Simulation summary

We ran MACE-MPA-0 (machine-learned potential) on K2SnH6 (potassium tin hydride) (space group #164) and found that its lowest optical phonon frequency at Γ (imaginary shown as negative) is 71.03 1/cm. When B2 TiRu (space group Pm-3m) (-4.5% uniaxial strain along [111], other dimensions held) is calculated with PBEsol, the lowest optical phonon frequency at Γ (imaginary shown as negative) is 244.1 1/cm. When Pt2Pd2Hg intermetallic (space group #71) is calculated with r²SCAN, the lowest optical phonon frequency at Γ (imaginary shown as negative) is 61.43 1/cm. When BaCa2Y (space group P4/mmm) is calculated with r²SCAN, the lowest optical phonon frequency at Γ (imaginary shown as negative) is 51.94 1/cm. We ran PBEsol on Cd4LaY intermetallic (space group #216) and found that its lowest optical phonon frequency at Γ (imaginary shown as negative) is 60.67 1/cm, its λe-ph is 0.538 and its electronic mean free path at T = 300 K is 3.903 nm. When B2NAs (space group P-4m2) (-1.6% uniaxial strain along [001]) is calculated with PBEsol, the lowest optical phonon frequency at Γ (imaginary shown as negative) is 301.9 1/cm. We ran r²SCAN on TiSi2-type Al2Ru (-1% (001) biaxial strain) and found that its lowest optical phonon frequency at Γ (imaginary shown as negative) is 136.1 1/cm. When BeOsSi (beryllium osmium silicide) (space group #107) is calculated with PBEsol, the lowest optical phonon frequency at Γ (imaginary shown as negative) is 285.2 1/cm, the mean clamped-ion dielectric constant is 15.81, the direction-averaged lattice contribution to the thermal conductivity at 300 K is 28.15 W m-1 K-1, the lattice thermal conductivity perpendicular to the c axis at 300 K is 28.22 W m-1 K-1, the lattice thermal conductivity in the c direction at 300 K is 28.00 W m-1 K-1 and the average κL at 300 K (isotopically pure) is 29.20 W m-1 K-1.